Fe2Co3Ga [P-3m1] by r2SCAN -> bulk modulus 208 GPa
monoclinic Gd<sub>2</sub>MoO<sub>6</sub> by r²SCAN+U -> bulk modulus 120 GPa